Computed values

At the HSE06 level, an O vacancy with added 2 H near the interface of SiO2 on Si(001) (model 3) (0.3 Å into the Si from interface 1) (remark: one site in one model; this method missed its lab check) shows an isotropic Si-29 hyperfine coupling of the atom with the most spin (charge state +1) of -810.2 MHz.
At the HSE06 level, the Si-for-C substitution in the near-interface region of the SiO2/4H-SiC(11-20) stack (4H-SiC side of interface 1, depth 3.8 Å, site with 4 Si neighbors) (remark: one site in one model; this method missed its lab check) shows an isotropic Si-29 hyperfine coupling of the atom with the most spin (charge state +1) of -0.8 MHz.